DFT results

crystal	symmetry	system	functional	ionization potential [eV]
(010)-oriented InSc5N6 surface	Cmmm	slab thickness = 6.8 Å	DFT-PBE	3.81
(010)-oriented Sr3As4 surface	Fdd2	slab thickness = 13.3 Å	SCAN	3.50